According to DFT (r2SCAN), Co2 Ge1 Mn4 Si1 [No. 115] (remark: doubtful) has an electronic density of states near the Fermi level (within about 0.4 eV) of 0.505 states/eV per atom, a spin polarization near the Fermi level of 75.17 % and a largest local magnetic moment (spin contribution) of 3.406 μ_B.